DFT results

- gas-phase dissociative electron attachment e⁻ + SnHEt2 → SnHEt⁻ + C2H5: CCSD(T)//ωB97X-D3(BJ) (remark: not checked against measurements) thermochemical threshold E<sub>th</sub>(0 K) 0.55 eV
- interstitial hydrogen in amorphous indium gallium oxide (In:Ga = 1:1), 180-atom supercell, sample 1, E<sub>F</sub> at the CBM, referenced to ½H<sub>2</sub>: HISS (remark: a learned potential made the glass; the activation energy is too high, to judge by measurements; the highest saddle's energy is only estimated) combined formation (lowest) and long-range migration energy, E<sub>f</sub> + E<sub>b</sub>, in the +1 charge state 0.57 eV